When Zn4SSeTe2 [R3m] is calculated with PET-OMAD-S (machine-learned potential), the volume per atom is 24 A^3/atom.

We ran vdW-DF-cx on CsRbFCl [No. 99] (+0.5% uniaxial strain along [110]) and found that its volume per atom is 34 A^3/atom.

When PtCu [P-6m2] is calculated with SevenNet-l3i5 (machine-learned potential), the volume per atom is 14 A^3/atom.

We ran GGA-PBEsol on ordered Ga₀.₈In₀.₂N [No. 166] and found that its volume per atom is 10 A^3/atom.

We ran GGA-PBEsol on NbV₄Si₃ [No. 140] and found that its volume per atom is 13 A^3/atom.

When Cd3ZnSeTe3 [R3m] is calculated with GGA-PBEsol, the volume per atom is 31 A^3/atom.

When ScAu₂ [No. 227] is calculated with r2SCAN meta-GGA, the volume per atom is 19 A^3/atom.

When AgCuAl2 [Pmm2] (+4.5% uniaxial strain along [001]) is calculated with GGA-PBE, the volume per atom is 16 A^3/atom.